We ran r2SCAN ΔSCF on r2SCAN+rVV10 geometries on a surface Mo atom (bonded to H, O and 10 Mo, and to S of the adsorbate; 1.1 Å below the adsorbate-free surface's top heavy atom) beside reacted MeSH (split into CH3S (on Mo) and H (on Mo)) on 0.5 ML O(3-fold hollow)/Mo(110)-(2×1) (adsorption density 0.89 nm⁻²) (remark: its lab check passed, but had no case like this; other products may be lower) and found that its Mo 3d5/2 core-level binding energy relative to EF (calibrated against one experimental peak) is 228.18 eV, its Mo 3d5/2 chemical shift referenced to the substrate's own Mo 3d5/2 line is 0.28 eV, its Mo 3d5/2 XPS shift due to initial-state effects, measured from the substrate's own peak is 0.39 eV and its Mo 3d5/2 final-state shift vs. the substrate line is -0.11 eV.